Computed values

According to DFT-r2SCAN, a substitutionally disordered alloy of (ZnxMg1−x)2PN3 (x = 0.9) (space group Cmc2_1) has an avg. NN spacing (Zn–N) of 2.04 angstrom and an avg. NN spacing (Mg–N) of 2.06 angstrom. According to DFT-HSE06, a N dopant on an O site paired with a W dopant on an In site in Ga1 In1 O4 Zn1 (space group P2/m) (ordered alloy structure) (remark: N_O–W_In(+7) has rearranged away from the named sites; N_O–W_In(+7) may not be converged; shallow levels aren't counted) has a highest stable charge state q_max of 7 e. According to r2SCAN+rVV10, the (2 1 0) facet of ordered Cd0.25Zn0.75Te (space group P-43m) (terminated by half a layer of CdZn over Te, from the bulk band edges) has an electron affinity χ of 3.9 eV. At the DFT-r2SCAN level, the (1 1 0) facet of Co3 Mn5 (space group Cmmm) (terminated by 2 Mn over Co) shows an electron work function of 4.0 eV. At the DFT-r2SCAN level, the (0 0 1) facet of Hf1 N5 Y4 (space group I4) (terminated by Hf1 N5 Y4 over Hf1 N5 Y4) shows an electron work function of 1.7 eV. At the DFT-r2SCAN level, antimony dissolved at low concentration in S1 Ti1 (space group P-6m2) (remark: it replaces S; with a chemical potential of -2.97 eV for the replaced atom) shows a heat of solution ΔH_sol from the pure element of 0.82 eV. According to r2SCAN with HSE06 band edges, a N-on-Ge antisite in wurtzite-derived MgGeN2 has a ZPL (e⁻ capture at q = +1) of 2.32 eV, a reorganization energy for electron capture by the q = +1 defect of 2.40 eV, an average vibrational quantum for electron capture by a centre of charge +1 of 33 meV, a lower-bound estimate of the Huang–Rhys parameter S for electron trapping in charge state +1 of 73.7 and a classical electron capture barrier for charge state +1 of 0.00 eV. According to r2SCAN+rVV10, the (1 0 0) facet of Gd3 I3 Mn1 (space group P2_1/m) (terminated by I over I and Gd) has an isotropic surface stress f (tensile positive) of 0.1 N/m. According to DFT-r2SCAN, the (0 1 0) facet of beta-SnB4O7 (terminated by Sn (out of SnB2) over 2 O, 2 B (out of SnB2) and O) has an E_CBM − ESS (lowest unoccupied surface state) of 1.29 eV and an isotropic surface stress f (tensile positive) of -1.4 N/m. According to DFT-r2SCAN, a neutral Cu vacancy in Cu1 O7 P2 Pd1 (space group C2/c) (Cu-rich growth conditions) has an energy of formation with atoms fixed at their unrelaxed positions of 4.86 eV and a total moment difference (final − initial) of 1 Bohr magnetons. At the RPA+ on HSE06's orbitals level, Hf diffusing interstitially in B1 N1 (zinc-blende, net charge +4) (remark: r2SCAN's value in the smaller cell, where this and the later corrections are taken, differs from the larger cell's by 0.25 eV; this method missed its lab check) shows a migration energy for three-dimensional diffusion of 4.26 eV. At the r2SCAN with HSE06 band edges level, an Al-on-Ga antisite in Al2 Ga1 P3 (space group Cc) (under the most favorable growth conditions for the defect) shows an E_f(q = 0, EF = E_VBM) of -0.01 eV. At the DFT-r2SCAN level, the (1 1 1) facet of antiperovskite Fe3SnC (space group Pm-3m) (terminated by half a layer of C over Fe3Sn) shows a vertical relaxation of surface carbon (negative towards the centre of the slab) of -0.16 angstrom. According to DFT-r2SCAN, the (1 0 1) facet of Be1 Cu2 Se4 Si1 (space group I-42m) (terminated by half a layer of Be over Se) has an isotropic surface stress f (tensile positive) of -0.3 N/m. According to r2SCAN+rVV10, ZrSnSeS3 (space group Pmn21) has a monolayer thickness t (top to bottom atomic plane) of 3.07 angstrom, a layer strain upon isolation from the bulk of 0.0 %, a centre-to-centre layer separation in the crystal of 6.02 angstrom and a minimum interatomic separation between neighbouring layers of 3.67 angstrom. According to r2SCAN+rVV10 with HSE06 band edges, an As-on-In antisite in WZ InAs (under the most favorable growth conditions for the defect) (remark: further charges may be stable) has a formation energy (EF = Eg/2) of 1.18 eV.